[V(C2H5NO2)(OH)(H2O)4]²⁺ complex in water, octahedral, triplet, ligand bound by 1 carboxyl O, protonated at amine N; ligand, in any protonation state: glycinate | B3LYP-D4/C-PCM with 12 explicit outer waters | mean vanadium–carboxyl oxygen bond length 2.008 Å | ⟨r(V–OOH)⟩ 1.872 Å | mean V–O(H2O) bond length 2.071 Å | no. of H-bonds donated to outer H₂O 10 | number of hydrogen bonds donated to the solute by outer-shell water molecules 2